Crystal; Space group; Case; Theory; Remark; Isotropic hyperfine constant a(²⁹Si) [MHz]; Anisotropic ²⁹Si hyperfine constant b (A∥ = a + 2b) [MHz]
4H-silicon carbide; -; boron dopant on a carbon site adjacent to a boron dopant on a carbon site (B_C–B_C), 4H polytype, charge -1, spin 1/2, on the quasi-cubic site of C and the quasi-cubic site of C, about Cs symmetry, nucleus: Si with 4 C at 1.88 to 1.89 Å, 4.78 Å from the atom with the most spin, mean of 2 alike; r2SCAN on HSE06 geometries; the isotropic part lacks core polarization; -6.38; -1.66
diamond cubic silicon; Fd-3m; vacancy adjacent to aluminum on a lattice site (V_Si–Al_Si), charge -2, spin 1/2, about C2h symmetry, nucleus: Si with 4 Si at 2.34 to 2.37 Å, 2.36 Å from the atom with the most spin, mean of 4 alike; DD-PBE0 on HSE06 geometries; the isotropic part lacks core polarization; -3.56; -2.69
alpha-quartz silicon dioxide; -; oxygen vacancy (V_O), charge +1, spin 1/2, about C1 symmetry, nucleus: Si with 3 O at 1.62 Å, with the most spin; DD-PBE0 on HSE06 geometries; "this charge is never the stable one; the isotropic part lacks core polarization"; -1186; -59.3
β-silicon nitride; -; native nitrogen interstitial (N_i), charge -2, spin 1/2, about C1 symmetry, nucleus: Si with 5 N at 1.76 to 1.86 Å, 1.76 Å from the atom with the most spin; DD-PBE0 on HSE06 geometries; "this charge is never the stable one; the isotropic part lacks core polarization"; 28.6; -0.70
baddeleyite-type hafnium dioxide; -; silicon dopant on a hafnium site adjacent to a nitrogen dopant on an oxygen site (Si_Hf–N_O), charge +2, spin 1/2, on the O site with 3 Hf at a mean 2.08 Å, about C1 symmetry, nucleus: Si with 4 O at 1.71 to 1.78 Å and 1 N at 1.82 Å, part of the defect, 1.82 Å from the atom with the most spin; DD-PBE0 on HSE06 geometries; the isotropic part lacks core polarization; 24.7; -0.77
HfSiO4; I41/amd; vacancy of O next to a vacancy of Si, charge -1, spin 1/2, about C1 symmetry, nucleus: Si with 4 O at 1.62 to 1.63 Å, 3.74 Å from the atom with the most spin; DFT-HSE06; "this charge is never the stable one; the isotropic part lacks core polarization"; -25.4; -2.82